First-principles data

Task: estimate the r²SCAN result for dissolved Sn in Re (P63/mmc) (remark: this method missed its lab check on differences between solutes).
Answer: equilibrium activation enthalpy of vacancy-assisted diffusion, with its most stable site as the zero of energy 4.73 eV

Q: What does r²SCAN give for La impurity in cubic Cu (#225) (remark: this method missed its lab check on differences between solutes)?
A: The equilibrium activation enthalpy of vacancy-assisted diffusion, with its most stable site as the zero of energy is 1.11 eV.